Simulation summary

Calculations on Zn2Ru2LaC in P4/mmm with vdW-DF-cx yield a V/N of 15.5 Å^3/atom. With PET-OMat-S (machine-learned potential), we obtain for Ni3Fe2Mn2 in R3m a lowest Γ-point phonon frequency excluding acoustic modes (imaginary reported as negative) of 68.51 cm^-1. With PBEsol+DMFT, we obtain for B11 AgTi a largest lasting magnetic moment of any d shell in the paramagnetic regime of 0.087 Bohr magnetons, a maximum instantaneous local moment of a d shell of 1.670 Bohr magnetons and a quasiparticle mass enhancement factor m*/m_b of 1.123. Calculations on IrCo3TaTi in R3m with mBEEF yield a net spin moment of 0.54 μB/atom. With MACE-MPA-0 (machine-learned potential), we obtain for YLa3Mg2O8 in Amm2 a formation energy of -3.28 eV/atom. Calculations on Al3Co2Ni in I4/mmm with DFT-r2SCAN yield an aggregate shear-wave velocity V_S of 4.230 km/s and a θ_D from the mean sound velocity of 617.6 K. Calculations on MgBaF2 in R-3m with PET-MAD-S 1.6 (machine-learned potential) yield an elastic tensor component C44 of 26.34 GPa, a VRH Poisson's ratio of 0.342, a longitudinal acoustic velocity (polycrystalline average) of 4.544 km/s, an aggregate shear-wave velocity V_S of 2.227 km/s and a θ_D from the mean sound velocity of 259.2 K. With rVV10, we obtain for C10H6Cl2N2S2 in P-1 (2 GPa) a lowest Γ-point phonon frequency excluding acoustic modes (imaginary reported as negative) of 68.16 cm^-1.